First-principles data

[DFT-HSE06] monoclinic HfO2 [P2_1/c, monoclinic], Li_i-Sc_Hf pair, charge +1, spin 1/2, about C1 symmetry, nucleus: Hf with 7 O at 2.03 to 2.27 Å, 2.27 Å from the atom with the most spin (remark: the isotropic part lacks core polarization): smallest-magnitude principal value of the ¹⁷⁷Hf hyperfine tensor = -10.3 MHz, intermediate-magnitude principal value of the ¹⁷⁷Hf hyperfine tensor = -11.0 MHz, hafnium-177 hyperfine interaction tensor eigenvalue farthest from zero = -11.7 MHz